First-principles data

ZnInAlTe₄ (I4̄) / r²SCAN+rVV10 / electron mass (in the ab plane): 0.35 m_e / electron mass (along c): 0.61 m_e
PtAuCl₄ (P1̄) / r²SCAN+rVV10 / electron mass (at 14° from c): 0.84 m_e / electron mass (at 3° from [1−10]): 9.7 m_e
LiSi₂B (P4₂/nmc) / DFT (r2SCAN) / electron mass (in the ab plane): 0.41 m_e / electron mass (along c): 1.4 m_e
WO3 (P21/c) / DFT (r2SCAN) / electron mass (along c): 0.26 m_e / electron mass (along b): 0.34 m_e
BaLaMnNbO₆ (P1) / r²SCAN+U / electron mass (at 14° from [101]): 1.8 m_e / electron mass (at 12° from [11−1]): 3.6 m_e / electron mass (at 18° from the normal to the ac plane): 8.3 m_e
LiBH2 (Cm) / DFT (r2SCAN) / electron mass (at 11° from the normal to the ab plane): 0.28 m_e / electron mass (at 11° from a): 0.82 m_e / electron mass (along b): 1.1 m_e
LiNpO₂(PO₄) (P1̄) / DFT (r2SCAN) / electron mass (at 16° from [111]): 5.3 m_e / electron mass (at 15° from [01−1]): 12 m_e
Tl2AuBr4 (P4/mmm) / r²SCAN+rVV10 / electron mass (in the ab plane): 1.3 m_e